Computed values

Compound  Case  Functional  Remark  Result
wurtzite AlN with Ca on 6.25% of the cation sites and compensating vacancies on 2.08% of the N sites  unstressed, one Al45Ca3N47 SQS, uniform polarity inversion across the flat-layer hexagonal state  r2SCAN+rVV10  not checked against measurements  switching barrier Eb 188.3 meV per formula unit; energy of the switched state relative to the initial state, with the dopant sites unchanged -3.3 meV per formula unit; c-axis spontaneous polarization, half the polarization change on switching 124.4 μC/cm2
polar orthorhombic ZrO2 (space group Pca2_1) with 6.25% of the cations replaced by Sr and 6.25% by Mo  unstressed, one Zr28Sr2Mo2O64 SQS, +P to −P along the lowest unconstrained path located, 32 f.u. switched  LDA  not checked against measurements; the path passes a structure below both polar states; its saddle is one of uniform reversal  switching barrier Eb 5.9 meV per formula unit
Mg-Si co-doped wurtzite AlN with 16.7% Mg and 16.7% Si on the cation sites  biaxially strained (-2%) (0001) film, single Al32Mg8Si8N48 SQS, coherent polarization reversal through the layered hexagonal phase  PBEsol  not checked against measurements  switching barrier Eb 541.0 meV per formula unit; energy of the switched state relative to the initial state, with the dopant sites unchanged 0.6 meV per formula unit; c-axis spontaneous polarization, half the polarization change on switching 143.3 μC/cm2
w-AlN with 6.25% O on the anion sublattice and 2.08% compensating vacancies on the cation sublattice  (0001) film at 0% biaxial strain, Al47N45O3 cell, lowest unconstrained path found for polarization reversal in 48 formula units  LDA  not checked against measurements  switching barrier Eb 85.0 meV per formula unit
wurtzite AlN with Ca on 16.7% of the cation sites and Ge on 16.7% of the cation sites  stress-free, one quasi-random Al32Ca8Ge8N48 cell, uniform polarization reversal through the layered hexagonal structure  HSE06 on r2SCAN+rVV10 geometries  not checked against measurements  switching barrier Eb 302.7 meV per formula unit
polar orthorhombic (Pca21) ZrO2 with C on 1.56% of the anion sites and compensating vacancies on 1.56% of the O sites  homogeneous switching via polar/spacer layer exchange, stress-free Zr32CO62 cell  r2SCAN+rVV10  not checked against measurements  switching barrier Eb 30.9 meV per formula unit; energy of the switched state relative to the initial state, with the dopant sites unchanged 15.7 meV per formula unit; c-axis spontaneous polarization, half the polarization change on switching 47.8 μC/cm2
wz-Al0.75Sc0.25N with Zr and compensating vacancies on 6.25% and 2.08% of the cation lattice sites, respectively  (0001) thin film, 0% epitaxial strain, one Al32Sc12Zr3N48 SQS supercell, lowest unconstrained path found for ferroelectric switching of 48 f.u.  r²SCAN  not checked against measurements  switching barrier Eb 56.1 meV per formula unit
Mg-Si co-doped wurtzite Al0.75Sc0.25N with 8.33% Mg and 8.33% Si on the cation sites  unstressed, one Al28Sc12Si4Mg4N48 SQS, uniform polarity inversion across the flat-layer hexagonal state  LDA  not checked against measurements  switching barrier Eb 88.3 meV per formula unit; energy of the switched state relative to the initial state, with the dopant sites unchanged 12.5 meV per formula unit; c-axis spontaneous polarization, half the polarization change on switching 114.4 μC/cm2
Li-Hf co-doped wurtzite AlN with 4.17% Li and 8.33% Hf on the cation sites  unstressed, one Al42Hf4Li2N48 SQS, +P to −P along the lowest unconstrained path located, 48 f.u. switched  r²SCAN  not checked against measurements  switching barrier Eb 68.7 meV per formula unit
Ca-Ti co-doped wurtzite AlN with 8.33% Ca and 8.33% Ti on the cation sites  biaxially strained (+1%) (0001) film, single Al40Ca4Ti4N48 SQS, coherent polarization reversal through the layered hexagonal phase  LDA  not checked against measurements  switching barrier Eb 253.2 meV per formula unit; energy of the switched state relative to the initial state, with the dopant sites unchanged 14.5 meV per formula unit; c-axis spontaneous polarization, half the polarization change on switching 121.9 μC/cm2
Pca2₁ HfO2 with 6.25% Sn on the cation sites  (001) thin film, 0% epitaxial strain, one Hf30Sn2O64 SQS supercell, lowest unconstrained path found for ferroelectric switching of 32 f.u.  PBEsol  not checked against measurements  switching barrier Eb 36.5 meV per formula unit
Sc-substituted polar orthorhombic HfO2 with Sc on 6.25% of cation sites and 1.56% of the O sites vacant to compensate it  (111)-oriented film at 0% epitaxial strain, biaxial, one Hf30Sc2O63 special quasirandom structure, uniform switching through the t-phase  LDA  not checked against measurements  switching barrier Eb 60.7 meV per formula unit; energy of the switched state relative to the initial state, with the dopant sites unchanged 5.2 meV per formula unit; c-axis spontaneous polarization, half the polarization change on switching 52.9 μC/cm2
Ga-Lu co-doped wurtzite AlN with 4.17% Ga and 4.17% Lu on the cation sites  unstressed, one Al44Ga2Lu2N48 SQS, uniform polarity inversion across the flat-layer hexagonal state  r2SCAN+rVV10  not checked against measurements  switching barrier Eb 230.3 meV per formula unit; energy of the switched state relative to the initial state, with the dopant sites unchanged 0.8 meV per formula unit; c-axis spontaneous polarization, half the polarization change on switching 132.0 μC/cm2
indium-doped wurtzite GaN (16.7% of cation sites)  (0001) thin film, +3% epitaxial strain, one Ga40In8N48 SQS supercell, lowest unconstrained path found for ferroelectric switching of 48 f.u.  r2SCAN+rVV10  not checked against measurements  switching barrier Eb 100.7 meV per formula unit
yttrium-doped wurtzite Al0.67Sc0.33N (16.7% of cation sites)  (0001) thin film, -2% epitaxial strain, one Al24Sc16Y8N48 SQS supercell, lowest unconstrained path found for ferroelectric switching of 48 f.u.  LDA  not checked against measurements  switching barrier Eb 53.3 meV per formula unit
Al-substituted polar orthorhombic Hf0.25Zr0.75O2 with Al on 6.25% of cation sites and 1.56% of the O sites vacant to compensate it  stress-free, single Zr23Hf7Al2O63 special quasirandom structure, collective polarization reversal through the Pbcm intermediate with oxygen crossing the cation planes  HSE06 on r2SCAN+rVV10 geometries  not checked against measurements  switching barrier Eb 163.8 meV per formula unit
orthorhombic Pca2_1 Hf0.5Zr0.5O2:Sr (3.12% of cation sites) with compensating vacancies on 1.56% and additional uncompensated vacancies on 1.56% of the O sites  stress-free, single Zr16Hf15SrO62 special quasirandom structure, collective polarization reversal through the Pbcm intermediate with oxygen crossing the cation planes  r2SCAN+rVV10  not checked against measurements  switching barrier Eb 142.5 meV per formula unit; energy of the switched state relative to the initial state, with the dopant sites unchanged 7.0 meV per formula unit; c-axis spontaneous polarization, half the polarization change on switching 65.9 μC/cm2
Sr-substituted polar orthorhombic Hf0.5Zr0.5O2 with Sr on 3.12% of cation sites and 1.56% of the O sites vacant to compensate it  (001)-oriented film at +1% epitaxial strain, biaxial, one Zr16Hf15SrO63 special quasirandom structure, uniform switching through the t-phase  r2SCAN+rVV10  not checked against measurements  switching barrier Eb 56.4 meV per formula unit; energy of the switched state relative to the initial state, with the dopant sites unchanged 26.1 meV per formula unit; c-axis spontaneous polarization, half the polarization change on switching 45.3 μC/cm2
Ga-substituted polar orthorhombic Hf0.5Zr0.5O2 with Ga on 12.5% of cation sites and 3.12% of the O sites vacant to compensate it  (001)-oriented film at -2% epitaxial strain, biaxial, one Hf14Zr14Ga4O62 special quasirandom structure, uniform switching through the t-phase  r2SCAN+rVV10  not checked against measurements; the tetragonal structure is distorted  switching barrier Eb 102.3 meV per formula unit; energy of the switched state relative to the initial state, with the dopant sites unchanged 71.9 meV per formula unit; c-axis spontaneous polarization, half the polarization change on switching 45.9 μC/cm2
wurtzite AlN with Sr on 4.17% of the cation sites and Zr on 4.17% of the cation sites  stress-free, one quasi-random Al44Sr2Zr2N48 cell, lowest unconstrained path found for polarization reversal in 48 formula units  PBEsol  not checked against measurements  switching barrier Eb 75.5 meV per formula unit
wurtzite AlN with In on 4.17% of the cation sites and Gd on 4.17% of the cation sites  stress-free, one quasi-random Al44In2Gd2N48 cell, lowest unconstrained path found for polarization reversal in 48 formula units  HSE06 on r2SCAN+rVV10 geometries  not checked against measurements  switching barrier Eb 79.0 meV per formula unit
polar orthorhombic (Pca21) ZrO2 with N on 1.56% of the anion sites and H on 1.56% of the anion sites  mechanically free, Zr32O62NH cell, lowest of the unconstrained pathways found for reversing the polarization of 32 formula units  r²SCAN  not checked against measurements; its saddle is one of uniform reversal  switching barrier Eb 37.3 meV per formula unit
Gd-substituted polar orthorhombic Hf0.75Zr0.25O2 with Gd on 12.5% of cation sites and 3.12% of the O sites vacant to compensate it  unstressed, one Hf21Zr7Gd4O62 SQS, +P to −P along the lowest unconstrained path located, 32 f.u. switched  r²SCAN  not checked against measurements; its saddle is one of uniform reversal  switching barrier Eb 37.6 meV per formula unit
polar orthorhombic Hf0.5Zr0.5O2 (space group Pca2_1) with 3.12% of the cations replaced by Ge and 3.12% by Ce  zero stress, single Hf15Zr15GeCeO64 SQS cell, homogeneous polarization switching with polar and spacer layers interchanged  HSE06 on r2SCAN+rVV10 geometries  not checked against measurements; may be too low, as this method's own top may lie elsewhere; another path to the same state is lower  switching barrier Eb 30.8 meV per formula unit